Calculated properties

1. SnNiRhLaAs(100) surface in P4/nmm, d_slab = 4.3 Å: vdW-DF-cx (remark: doubtful: it includes the strain energy of another functional's geometry) E_surf 1.30 J m-2
2. Bi₂Ti(101) surface in I4/mcm, d_slab = 6.7 Å: MACE-MPA-0 (machine-learned potential) E_surf 0.59 J m-2
3. Au₂SrGe₂(110) surface in P4/nmm, d_slab = 8.9 Å: HSE06 (remark: doubtful: it includes the strain energy of another functional's geometry) E_surf 0.78 J m-2
4. Zn₄Pt₅Fe(110) surface in P4/mmm, d_slab = 6.0 Å: HSE06 (remark: doubtful: it includes the strain energy of another functional's geometry) E_surf 1.70 J m-2
5. Cu₄Ni₂Y(101) surface in I4/mmm, d_slab = 3.8 Å: MACE-MPA-0 (machine-learned potential) E_surf 1.51 J m-2
6. Cu₂Au₈Mn(001) surface in C2/m, d_slab = 12.1 Å: PBEsol E_surf 1.30 J m-2
7. W2RuIr4Cu in P3m1, (11-20) surface, 5.5 Å film: r2SCAN E_surf 3.12 J m-2
8. Au₂YMg₂(100) surface in I4/mmm, d_slab = 8.1 Å: PBEsol E_surf 1.03 J m-2